Simulation summary

crystal; symmetry; theory; lowest optical phonon at the zone centre (negative if imaginary) [cm⁻¹]
TaTiSi₂; Amm2; HSE06; 154.9
Mo₂RhAl; P4/mmm; PET-OMAD-S (machine-learned potential); 95.47